1. zincblende GeSi, interstitial P: hybrid DFT (HSE06) distance from the P atom to its nearest neighbour, Si (charge +1) 2.32 Å, distance from the P atom to its nearest neighbour, Si (charge 0) 2.18 Å, distance from the P atom to its nearest neighbour, Si (charge -1) 2.12 Å
2. gaseous SeEt2, name: diethylselenium: ωB97X-D3(BJ) Se-C distance (center to ligand) 1.944 Å, C-Se-C angle 99 degrees
3. wz-AlN with a cation-site Lu concentration of 16.7%, (0001) thin film under -3% biaxial strain, one quasirandom Al40Lu8N48 supercell: r²SCAN+rVV10 (remark: not checked against measurements) static permittivity perpendicular to c (at fixed strain) 8.32, static permittivity along c (at fixed strain) 9.82
4. V_O + S near the interface of a-Al2O3 on a-InGaZnO4, 2.4 Å deep in a-InGaZnO4, measured from interface 1: HISS (remark: one site in one model; a nearby site is lower; a lower state of another sort isn't counted; a lower structure may be missing; includes a wider rearrangement of the stack; not checked against measurements) binding energy (positive if bound) relative to a free S atom (charge +2 before and after) 3.01 eV, binding energy (positive if bound) relative to a free S atom (Fermi level at the VBM of amorphous InGaZnO4) 7.59 eV, binding energy (positive if bound) relative to a free S atom (Fermi level at mid-gap of amorphous InGaZnO4) 4.04 eV